With HSE06, we obtain for an oxygen interstitial adjacent to titanium at the hafnium position in HfO2 [Pca21] (charge -1, spin 1/2, about C1 symmetry, nucleus: Hf with 7 O at 2.06 to 2.23 Å, 2.06 Å from the atom with the most spin) (remark: this charge is never the stable one; the electron may be partly the host's own; the isotropic part lacks core polarization) an isotropic ¹⁷⁷Hf hyperfine coupling a of -10.2 MHz and an axial ¹⁷⁷Hf hyperfine coupling b (A∥ = a + 2b) of -0.43 MHz.